{"compound": "SrSiVBiO8", "space_group": "P3", "method": "DFT (PBEsol)", "remark": "doubtful: the cell and its end members may not have kept one structure", "energy of mixing ΔE_mix (reference states: SrSiV2O8 and SrSiBi2O8, both in space group P-3) [meV per atom]": 34.89}